DFT results

- MoPtSe3Te in Cm: r2SCAN+rVV10 density of electronic states g(E) within roughly 0.2 eV on either side of the Fermi level 0.686 states/eV per atom
- CV2 in P-3m1, +2% biaxial strain in the (11-20) plane: v2-sregTM (remark: doubtful: the average over energy may be far from the value at the Fermi level itself, and can even change the other way) density of electronic states g(E) within roughly 0.2 eV on either side of the Fermi level 0.436 states/eV per atom
- FeCoNi2 in Pmm2: vdW-DF-C09 density of electronic states g(E) within roughly 0.2 eV on either side of the Fermi level 0.736 states/eV per atom, spin polarization around the Fermi energy -52.83 %, largest on-site spin moment 2.654 μB
- ordered TiMnIrGa0.5Al0.5 in P-4m2: r2SCAN (remark: doubtful) density of electronic states g(E) within roughly 0.2 eV on either side of the Fermi level 0.806 states/eV per atom, spin polarization around the Fermi energy -28.47 %, modulus of rigidity (Hill average) 47.73 GPa, VRH Young's modulus 129.1 GPa, elastic stiffness constant C11 256.6 GPa, elastic stiffness constant C12 37.24 GPa
- Sc3Ga in Pm-3m: vdW-DF-cx density of electronic states g(E) within roughly 0.2 eV on either side of the Fermi level 1.572 states/eV per atom, ⟨vF⟩ 1.999 10⁵ m/s, modulus of rigidity (Hill average) 39.76 GPa, VRH Young's modulus 99.57 GPa, elastic stiffness constant C11 107.4 GPa, elastic stiffness constant C12 46.73 GPa
- HfMnCoRh in F-43m, +0.5% uniaxial strain along [001]: r2SCAN density of electronic states g(E) within roughly 0.2 eV on either side of the Fermi level 0.315 states/eV per atom, ⟨vF⟩ 4.756 10⁵ m/s, spin polarization around the Fermi energy 67.34 %, largest on-site spin moment 3.849 μB, energy difference ΔE with respect to the unstrained lattice 0.111 meV/atom, uniaxial stress (+ tensile, − compressive) 0.526 GPa
- CuAl2-type Cr2B, -2% biaxial strain in the (001) plane: LDA density of electronic states g(E) within roughly 0.2 eV on either side of the Fermi level 0.841 states/eV per atom
- La3ScBiSb3 in Amm2, on the lattice of La3YBiSb3: HSE06 density of electronic states g(E) within roughly 0.2 eV on either side of the Fermi level 0.076 states/eV per atom
- Ni2SnSb in P-6m2, +2.25% biaxial strain in the (11-20) plane: HSE06 density of electronic states g(E) within roughly 0.2 eV on either side of the Fermi level 0.339 states/eV per atom, ⟨vF⟩ 9.390 10⁵ m/s
- Pd7Sn3 in C2/m, +2% biaxial strain in the (001) plane: HSE06 density of electronic states g(E) within roughly 0.2 eV on either side of the Fermi level 0.318 states/eV per atom, energy difference ΔE with respect to the unstrained lattice 7.665 meV/atom, half-trace of the in-plane stress tensor (compression negative) 3.247 GPa
- NbV2C2 in R-3m: LDA density of electronic states g(E) within roughly 0.2 eV on either side of the Fermi level 0.535 states/eV per atom
- Sr2FeIr4Ge3 in P-4m2: MGGAC density of electronic states g(E) within roughly 0.2 eV on either side of the Fermi level 0.481 states/eV per atom, spin polarization around the Fermi energy -31.34 %, largest on-site spin moment 3.255 μB
- TiNb2 in Cmcm, +1% biaxial strain in the (100) plane: r2SCAN density of electronic states g(E) within roughly 0.2 eV on either side of the Fermi level 1.434 states/eV per atom, energy difference ΔE with respect to the unstrained lattice 1.872 meV/atom, half-trace of the in-plane stress tensor (compression negative) 1.703 GPa
- Zr3Sn3Ta2N2 in Fmmm: HISS density of electronic states g(E) within roughly 0.2 eV on either side of the Fermi level 0.385 states/eV per atom
- Ir7Ni2 in P-31m, on the lattice of Co7Ni2: HSE06 density of electronic states g(E) within roughly 0.2 eV on either side of the Fermi level 0.649 states/eV per atom
- Rb2LiCdF6 in Fm-3m, +0.5% biaxial strain in the (001) plane: PBEsol density of electronic states g(E) within roughly 0.2 eV on either side of the Fermi level 0.743 states/eV per atom, energy difference ΔE with respect to the unstrained lattice 0.033 meV/atom, half-trace of the in-plane stress tensor (compression negative) 0.319 GPa
- Ti5IrGa2 in I4/mmm: r2SCAN+SOC density of electronic states g(E) within roughly 0.2 eV on either side of the Fermi level 0.624 states/eV per atom
- YRu3Ni2 in P6/mmm, on the lattice of YFe3Ni2: v2-sregTM density of electronic states g(E) within roughly 0.2 eV on either side of the Fermi level 0.858 states/eV per atom, largest on-site spin moment 0.000 μB
- NiNO2F6 in Cmmm: rev-vdW-DF2 (remark: doubtful: the average over energy may be far from the value at the Fermi level itself, and can even change the other way) density of electronic states g(E) within roughly 0.2 eV on either side of the Fermi level 0.809 states/eV per atom
- Co2Ni2AgAl5 in P2/m: LDA density of electronic states g(E) within roughly 0.2 eV on either side of the Fermi level 0.516 states/eV per atom
- TeP2 in P-3m1, at 1 GPa: HSE06+D3(BJ) density of electronic states g(E) within roughly 0.2 eV on either side of the Fermi level 0.112 states/eV per atom
- Ca2Ir4ZnGe3 in P-4m2: optB88-vdW density of electronic states g(E) within roughly 0.2 eV on either side of the Fermi level 0.353 states/eV per atom
- Y4Ru2NiGa in R-3m, on the lattice of Sc4Ru2NiGa: PBEsol density of electronic states g(E) within roughly 0.2 eV on either side of the Fermi level 0.584 states/eV per atom
- YZn2Al in P63/mmc, on the lattice of YPd2Al: HSE06 density of electronic states g(E) within roughly 0.2 eV on either side of the Fermi level 0.175 states/eV per atom, modulus of rigidity (Hill average) 50.09 GPa, VRH Young's modulus 124.5 GPa, elastic stiffness constant C11 153.0 GPa, elastic stiffness constant C12 63.69 GPa, elastic stiffness constant C13 49.36 GPa